When a (110) slab of Sc-Au-Cu compound Sc₅AuCu₄ [P4/mmm] (film 9.2 angstroms in thickness) is calculated with DFT-PBEsol, the density of states within about 0.2 eV of the Fermi level is 0.964 states/eV per atom.
We ran DFT (r2SCAN) on a slab model of the (112̄0) surface of platinum zinc germanide (Pt₂ZnGe₂) (thickness: approx. 9 Å, indexing: ordered cell, substitution: Ag for outermost Pt) and found that its density of states within about 0.2 eV of the Fermi level is 0.382 states/eV per atom.
We ran DFT-PBEsol on the Sn₄SbP₂ (101̄1) surface [R3̄m] (film 7.0 angstroms in thickness) and found that its density of states within about 0.2 eV of the Fermi level is 0.326 states/eV per atom.
We ran hybrid DFT (HSE06) on the Ir-Ni compound Ir₃Ni [I4/mmm] and found that its density of states within about 0.2 eV of the Fermi level is 0.911 states/eV per atom and its mean Fermi velocity is 4.811 10⁵ m/s.
When the full-Heusler HfNi₂Sn (110) surface [Fm3̄m] (film 11.0 angstroms in thickness) is calculated with DFT-PBEsol, the density of states within about 0.2 eV of the Fermi level is 0.727 states/eV per atom.
We ran WC on the (110) surface of Mo4Rh5Zn [P4/mmm] (7.7 Å film) and found that its density of states within about 0.2 eV of the Fermi level is 1.038 states/eV per atom.
We ran hybrid DFT (HSE06) on the (110) surface of W4Ir5Zn [P4/mmm] (7.8 Å film) and found that its density of states within about 0.2 eV of the Fermi level is 0.578 states/eV per atom.
We ran r2SCAN+rVV10 on the Co-Ni compound CoNi [R3̄m] and found that its density of states within about 0.2 eV of the Fermi level is 0.969 states/eV per atom, its mean Fermi velocity is 3.378 10⁵ m/s, its spin polarisation near the Fermi level is -72.16 % and its largest spin moment on one atom is 1.909 μB. Measurements on CoNi (Fm-3m) find an ordered moment of 1.8 μB (for Co, neutron diffraction).
When the (001) surface of LaIrIn4 [Pmma] (22.3 Å film) is calculated with SOGGA, the density of states within about 0.2 eV of the Fermi level is 0.333 states/eV per atom.
When a slab model of the (110) surface of Fe-Ir-Zn compound FeIr₄Zn (around 8 angstroms thick, outermost iron swapped out for cobalt) is calculated with DFT-PBEsol, the density of states within about 0.2 eV of the Fermi level is 1.213 states/eV per atom, the spin polarisation near the Fermi level is -3.32 % and the largest spin moment on one atom is 2.234 μB.
When the (110) surface of IrRhZnSn [F-43m] (11.0 Å film) is calculated with DFT-PBEsol, the density of states within about 0.2 eV of the Fermi level is 0.467 states/eV per atom.
When a (110) slab of Ba-Mg-Au compound Ba₂MgAu [P4/mmm] (film 11.4 angstroms in thickness) is calculated with r2SCAN+SOC, the density of states within about 0.2 eV of the Fermi level is 0.944 states/eV per atom.
When a (101̄0) slab of Mg-La-Au-In compound Mg₃La₃Au₂In [P6̄2m] (film 19.6 angstroms in thickness) is calculated with MS-B86bl, the density of states within about 0.2 eV of the Fermi level is 0.793 states/eV per atom.
When the PtPd₅GeSi₂ (010) surface [Amm2] (film 22.3 angstroms in thickness) is calculated with DFT-PBEsol, the density of states within about 0.2 eV of the Fermi level is 0.215 states/eV per atom.
We ran DFT (r2SCAN) on a slab model of the (0001) surface of calcium (Ca) (around 13 angstroms thick, outermost calcium swapped out for strontium) and found that its density of states within about 0.2 eV of the Fermi level is 1.189 states/eV per atom.
When a (010) slab of Zr-Pt-Ga compound Zr₂Pt₂Ga [C2/c] (film 11.2 angstroms in thickness) is calculated with r2SCAN+SOC, the density of states within about 0.2 eV of the Fermi level is 0.729 states/eV per atom.
We ran optB88-vdW on a (100) slab of Sr-Hf-Ir-Al compound SrHfIr₂Al [I4̄m2] (film 4.2 angstroms in thickness) and found that its density of states within about 0.2 eV of the Fermi level is 0.812 states/eV per atom.
When a slab model of the (101̄0) surface of scandium indium nitride (Sc₂InN) (slab thickness of about 14 Å, surface indexed in the ordered cell) is calculated with hybrid DFT (HSE06), the density of states within about 0.2 eV of the Fermi level is 0.472 states/eV per atom.
We ran DFT-PBEsol on a (101̄0) slab of scandium niobium boride (ScNb₂B₆) [P6/mmm] (film 9.3 angstroms in thickness) and found that its density of states within about 0.2 eV of the Fermi level is 0.328 states/eV per atom.
We ran PBEsol+SOC on a (110) slab of yttrium neptunium antimonide (YNpSb₂) [P4/mmm] (film 6.1 angstroms in thickness) and found that its density of states within about 0.2 eV of the Fermi level is 1.524 states/eV per atom, its largest spin moment on one atom is 3.487 μB and its largest orbital moment on one atom, in size is 4.154 μB.
When a 2D form of LaTe₂S [Cmcm] (2-layer) is calculated with r2SCAN+D4, the density of states within about 0.2 eV of the Fermi level is 0.159 states/eV per atom.
When a slab model of the (110) surface of Ca-La-Au compound CaLa₄Au₅ (~10 Å slab cut parallel to the {110} planes of the cubic parent structure) is calculated with DFT (r2SCAN), the density of states within about 0.2 eV of the Fermi level is 0.771 states/eV per atom.
We ran r2SCAN+SOC on a (101̄1) slab of Mg-Zr compound MgZr₂ [C2/m] (film 8.2 angstroms in thickness) and found that its density of states within about 0.2 eV of the Fermi level is 1.181 states/eV per atom.
When palladium monotelluride (PdTe) [R3m] is calculated with DFT (r2SCAN), the density of states within about 0.2 eV of the Fermi level is 0.427 states/eV per atom.
When a (110) slab of Ti-Ta-In compound Ti₃TaIn₂ [P4/mmm] (film 7.0 angstroms in thickness) is calculated with hybrid DFT (HSE06), the density of states within about 0.2 eV of the Fermi level is 0.949 states/eV per atom.
We ran r2SCAN+SOC on YScSe2 [R3m] and found that its density of states within about 0.2 eV of the Fermi level is 0.296 states/eV per atom and its mean Fermi velocity is 2.866 10⁵ m/s.
When a (101̄0) slab of Pd-Cu compound PdCu₃ [P6₃/mmc] (film 9.0 angstroms in thickness) is calculated with hybrid DFT (HSE06), the density of states within about 0.2 eV of the Fermi level is 0.203 states/eV per atom.
When the (0001) surface of Cu2Sn3 [P63/mmc] (6.3 Å film) is calculated with DFT-PBEsol, the density of states within about 0.2 eV of the Fermi level is 0.603 states/eV per atom.
We ran DFT-PBEsol on the Mg-Pd-Ag compound Mg₃Pd₂Ag₃ [P6̄2m] and found that its density of states within about 0.2 eV of the Fermi level is 0.329 states/eV per atom, its shear modulus (Hill average) is 32.99 GPa, its Young's modulus (Hill average) is 88.19 GPa, its elastic constant C11 is 145.7 GPa, its elastic constant C12 is 83.11 GPa and its elastic constant C13 is 67.19 GPa.
When a slab model of the (101) surface of Sr-Ag-In compound Sr₂Ag₂In (thickness: approx. 9 Å, indexing: ordered cell, substitution: Ba for outermost Sr) is calculated with DFT-PBEsol, the density of states within about 0.2 eV of the Fermi level is 0.658 states/eV per atom.
We ran DFT (r2SCAN) on the (100) surface of LaPd2GaGe [P4/nmm] (4.3 Å film) and found that its density of states within about 0.2 eV of the Fermi level is 0.621 states/eV per atom.
When the (110) surface of Nb4W3Mo4 [C2/m] (13.3 Å film) is calculated with DFT (LDA), the density of states within about 0.2 eV of the Fermi level is 0.722 states/eV per atom.